Computed values

| formula | symmetry | case | theory | remark | impurity–vacancy binding energy (positive if attractive) [eV] |
|---|---|---|---|---|---|
| NiAl | Pm-3m, cubic | vacancy-mediated Zr diffusion, substitutional on the Al site, paired with V_Al | optB86b-vdW on r2SCAN geometries | not checked against measurements | 0.51 |